First-principles data

| crystal | symmetry | system | theory | remark | defect formation energy [eV] |
|---|---|---|---|---|---|
| Mg3ScZn8 | P3m1 | neutral Zn vacancy (site 1 of 4), 36-atom cell, from the pure elements | DFT-r2SCAN | - | 0.87 |
| RbKSe5 | Cm | neutral Se vacancy (4-fold site), 28-atom cell, from the pure elements | DFT-HSE06 | doubtful: it includes the strain energy of another functional's geometry | 1.36 |